DFT results

Compound  Case  Theory  Result
first transition state in the aqueous cleavage of the Si-C bond of Si(OSiH3)3-CH3 (a cluster model of a low-k organosilicate) by OH⁻  3 further explicit waters, etchant at 1 mol/L, associative path; at this point: Si-O forms  ωB97M-V/SMD//B3LYP-D4  Si-C Wiberg bond order (bond to the leaving group) 0.81; IAO atomic charge at the Si centre 1.79 e; intrinsic atomic orbital (IAO) charge of the departing carbon -0.91 e; WBI(Si–O, forming) 0.17
first transition state in the aqueous cleavage of the Si-C bond of SiF3-CH3 (a cluster model of a low-k organosilicate) by water  1 further explicit water, in pure water, associative path; at this point: 2 Si-O bonds form  ωB97M-V/SMD//B3LYP-D4  Si-C Wiberg bond order (bond to the leaving group) 0.81; IAO atomic charge at the Si centre 1.90 e; intrinsic atomic orbital (IAO) charge of the departing carbon -0.92 e
first transition state in the aqueous cleavage of the Si-C bond of SiF-CH2 at a corner of the cage Si4(CH2)6, whose other corners bear H (a cluster model of SiC) by OH⁻  3 further explicit waters, etchant at 1 mol/L, associative path; at this point: Si-O forms  ωB97M-V/SMD//B3LYP-D4  Si-C Wiberg bond order (bond to the leaving group) 0.80; IAO atomic charge at the Si centre 1.58 e; intrinsic atomic orbital (IAO) charge of the departing carbon -1.08 e; WBI(Si–O, forming) 0.24
intermediate in the aqueous cleavage of the Si-C bond of Si(OH)3-CH2OH (a cluster model of a low-k film, as made or after a plasma) by OH⁻  3 further explicit waters, etchant at 1 mol/L, associative path; at this point: adduct  ωB97M-V/SMD//B3LYP-D4  Si-C Wiberg bond order (bond to the leaving group) 0.71; IAO atomic charge at the Si centre 1.76 e; intrinsic atomic orbital (IAO) charge of the departing carbon -0.49 e
first transition state in the aqueous cleavage of the Si-C bond of Si(OH)3-CH2SiH3 (a cluster model of SiC or SiCO) by OH⁻  4 further explicit waters, etchant at 1 mol/L, associative path; at this point: Si-O forms and H transfer  ωB97M-V/SMD//B3LYP-D4  Si-C Wiberg bond order (bond to the leaving group) 0.77; IAO atomic charge at the Si centre 1.78 e; intrinsic atomic orbital (IAO) charge of the departing carbon -1.11 e; WBI(Si–O, forming) 0.23
intermediate in the aqueous cleavage of the Si-C bond of Si(OH)3-CH2SiH3 (a cluster model of SiC or SiCO) by F⁻  2 further explicit waters, etchant at 1 mol/L, associative path; at this point: adduct  ωB97M-V/SMD//B3LYP-D4  Si-C Wiberg bond order (bond to the leaving group) 0.72; IAO atomic charge at the Si centre 1.82 e; intrinsic atomic orbital (IAO) charge of the departing carbon -1.12 e; new-bond Si–F Wiberg index 0.44
intermediate in the aqueous cleavage of the Si-C bond of Si(OH)3-CH2NH2 (a cluster model of a low-k film, as made or after a plasma) by OH⁻  3 further explicit waters, etchant at 1 mol/L, associative path; at this point: adduct  ωB97M-V/SMD//B3LYP-D4  Si-C Wiberg bond order (bond to the leaving group) 0.59; IAO atomic charge at the Si centre 1.74 e; intrinsic atomic orbital (IAO) charge of the departing carbon -0.57 e
the intermediate in the aqueous cleavage of the Si-C bond of Si(OH)3-CH2SiH3 (a cluster model of SiC or SiCO) by OH⁻  no further explicit waters, etchant at 1 mol/L, associative path; at this point: adduct  ωB97M-V/SMD//B3LYP-D4  Si-C Wiberg bond order (bond to the leaving group) 0.69; IAO atomic charge at the Si centre 1.79 e; intrinsic atomic orbital (IAO) charge of the departing carbon -1.13 e
second transition state in the aqueous cleavage of the Si-C bond of Si(OH)3-CH=CH2 (a cluster model of a low-k film, as made or after a plasma) by OH⁻  3 further explicit waters, etchant at 1 mol/L, associative path; at this point: Si-C breaks and H transfer  ωB97M-V/SMD//B3LYP-D4  Si-C Wiberg bond order (bond to the leaving group) 0.19; IAO atomic charge at the Si centre 1.88 e; intrinsic atomic orbital (IAO) charge of the departing carbon -0.67 e
first transition state in the aqueous cleavage of the Si-C bond of Si(OSiH3)2(OH)-CH3 (a cluster model of a low-k organosilicate) by HF  3 further explicit waters, etchant at 1 mol/L, associative path; at this point: Si-F forms and 2 H transfers  ωB97M-V/SMD//B3LYP-D4  Si-C Wiberg bond order (bond to the leaving group) 0.79; IAO atomic charge at the Si centre 1.79 e; intrinsic atomic orbital (IAO) charge of the departing carbon -0.92 e; WBI(Si–F, forming) 0.30
the second transition state in the aqueous cleavage of the Si-C bond of SiF3-CH3 (a cluster model of a low-k organosilicate) by acid hydrolysis with H3O⁺  6 further explicit waters, etchant at 1 mol/L, associative path; at this point: Si-C breaks and H transfer  ωB97M-V/SMD//B3LYP-D4  Si-C Wiberg bond order (bond to the leaving group) 0.43; IAO atomic charge at the Si centre 1.99 e; intrinsic atomic orbital (IAO) charge of the departing carbon -0.87 e
first transition state in the aqueous cleavage of the Si-C bond of Si(OH)3-C≡CH (a cluster model of a low-k film, as made or after a plasma) by HF2⁻  3 further explicit waters, etchant at 1 mol/L, associative path; at this point: Si-F forms  ωB97M-V/SMD//B3LYP-D4  Si-C Wiberg bond order (bond to the leaving group) 0.73; IAO atomic charge at the Si centre 1.80 e; intrinsic atomic orbital (IAO) charge of the departing carbon -0.46 e; WBI(Si–F, forming) 0.17
second transition state in the aqueous cleavage of the Si-C bond of Si(OH)3-CH=CH2 (a cluster model of a low-k film, as made or after a plasma) by F⁻  3 further explicit waters, etchant at 1 mol/L, associative path; at this point: Si-C breaks and 2 H transfers  ωB97M-V/SMD//B3LYP-D4  Si-C Wiberg bond order (bond to the leaving group) 0.20; IAO atomic charge at the Si centre 1.92 e; intrinsic atomic orbital (IAO) charge of the departing carbon -0.62 e
the intermediate in the aqueous cleavage of the Si-C bond of Si(OH)3-CH2Cl (a cluster model of a low-k film, as made or after a plasma) by water  3 further explicit waters, in pure water, associative path; at this point: adduct  ωB97M-V/SMD//B3LYP-D4  Si-C Wiberg bond order (bond to the leaving group) 0.72; IAO atomic charge at the Si centre 1.79 e; intrinsic atomic orbital (IAO) charge of the departing carbon -0.69 e
second transition state in the aqueous cleavage of the Si-C bond of SiF3-CH3 (a cluster model of a low-k organosilicate) by two HF  3 further explicit waters, etchant at 1 mol/L, its parts already together, associative path; at this point: Si-F forms, Si-C breaks and H transfer  ωB97M-V/SMD//B3LYP-D4  Si-C Wiberg bond order (bond to the leaving group) 0.42; IAO atomic charge at the Si centre 2.04 e; intrinsic atomic orbital (IAO) charge of the departing carbon -0.85 e; WBI(Si–F, forming) 0.04
first intermediate in the aqueous cleavage of the Si-C bond of SiF3-CH3 (a cluster model of a low-k organosilicate) by HF2⁻  6 further explicit waters, etchant at 1 mol/L, associative path; at this point: adduct  ωB97M-V/SMD//B3LYP-D4  Si-C Wiberg bond order (bond to the leaving group) 0.79; IAO atomic charge at the Si centre 1.95 e; intrinsic atomic orbital (IAO) charge of the departing carbon -0.94 e
intermediate in the aqueous cleavage of the Si-C bond of SiF3-CH2SiH3 (a cluster model of SiC or SiCO) by HF  3 further explicit waters, etchant at 1 mol/L, associative path; at this point: adduct  ωB97M-V/SMD//B3LYP-D4  Si-C Wiberg bond order (bond to the leaving group) 0.76; IAO atomic charge at the Si centre 1.96 e; intrinsic atomic orbital (IAO) charge of the departing carbon -1.14 e
second intermediate in the aqueous cleavage of the Si-C bond of SiF3-CH3 (a cluster model of a low-k organosilicate) by HF2⁻  6 further explicit waters, etchant at 1 mol/L, associative path; at this point: adduct  ωB97M-V/SMD//B3LYP-D4  Si-C Wiberg bond order (bond to the leaving group) 0.71; IAO atomic charge at the Si centre 1.89 e; intrinsic atomic orbital (IAO) charge of the departing carbon -0.93 e
second transition state in the aqueous cleavage of the Si-C bond of Si(OSiH3)3-CH3 (a cluster model of a low-k organosilicate) by two HF  3 further explicit waters, etchant at 1 mol/L, its parts already together, associative path; at this point: Si-C breaks and 2 H transfers  ωB97M-V/SMD//B3LYP-D4  Si-C Wiberg bond order (bond to the leaving group) 0.44; IAO atomic charge at the Si centre 1.86 e; intrinsic atomic orbital (IAO) charge of the departing carbon -0.86 e
first transition state in the aqueous cleavage of the Si-C bond of Si(OH)3-CH2SiH3 (a cluster model of SiC or SiCO) by HF  2 further explicit waters, etchant at 1 mol/L, dissociative path; at this point: Si-C breaks and 2 H transfers  ωB97M-V/SMD//B3LYP-D4  Si-C Wiberg bond order (bond to the leaving group) 0.48; IAO atomic charge at the Si centre 1.92 e; intrinsic atomic orbital (IAO) charge of the departing carbon -1.10 e
intermediate in the aqueous cleavage of the Si-C bond of Si(OH)3-CH2SiH3 (a cluster model of SiC or SiCO) by acid hydrolysis with H3O⁺  no further explicit waters, etchant at 1 mol/L, direct path with no adduct; at this point: with the bond whole  ωB97M-V/SMD//B3LYP-D4  Si-C Wiberg bond order (bond to the leaving group) 0.37; IAO atomic charge at the Si centre 1.98 e; intrinsic atomic orbital (IAO) charge of the departing carbon -1.03 e
intermediate in the aqueous cleavage of the Si-C bond of Si(OH)3-CH2NH2 (a cluster model of a low-k film, as made or after a plasma) by HF2⁻  3 further explicit waters, etchant at 1 mol/L, associative path; at this point: adduct  ωB97M-V/SMD//B3LYP-D4  Si-C Wiberg bond order (bond to the leaving group) 0.69; IAO atomic charge at the Si centre 1.82 e; intrinsic atomic orbital (IAO) charge of the departing carbon -0.59 e; new-bond Si–F Wiberg index 0.41
intermediate in the aqueous oxidation of the Si-C bond of Si(OH)3-CH2SiH3 (a cluster model of SiC or SiCO) by H2O2  3 further explicit waters, etchant at 1 mol/L, multistep oxidation; at this point: adduct  ωB97M-V/SMD//B3LYP-D4  Si-C Wiberg bond order (bond to the leaving group) 0.73; IAO atomic charge at the Si centre 1.77 e; intrinsic atomic orbital (IAO) charge of the departing carbon -1.11 e
intermediate in the aqueous cleavage of the Si-C bond of Si(OH)3-C(SiH3)3 (a cluster model of SiC or SiCO) by F⁻  3 further explicit waters, etchant at 1 mol/L, associative path; at this point: adduct  ωB97M-V/SMD//B3LYP-D4  Si-C Wiberg bond order (bond to the leaving group) 0.67; IAO atomic charge at the Si centre 1.81 e; intrinsic atomic orbital (IAO) charge of the departing carbon -1.44 e; new-bond Si–F Wiberg index 0.44